Calculated properties

α-Al₂O₃ (R3̄c), carbon–lanthanum complex (C_Al–La_Al), charge +2, spin 1/2, about C1 symmetry, nucleus: Al with 6 O at 1.84 to 1.97 Å, 3.75 Å from the atom with the most spin by HSE (remark: the sign means little, as η is near 1) → ²⁷Al nuclear quadrupole coupling constant (NQCC) -1.71 MHz, ηQ 0.92
wurtzite AlN (P6₃mc), boron–scandium complex (B_Al–Sc_Al), charge +1, spin 1/2, about Cs symmetry, nucleus: Al with 4 N at 1.88 to 1.90 Å, 4.61 Å from the atom with the most spin, mean of 2 alike by PBEsol on HSE06 geometries → ²⁷Al nuclear quadrupole coupling constant (NQCC) -1.58 MHz, spin density integrated over the atom's Voronoi cell 0.005 electrons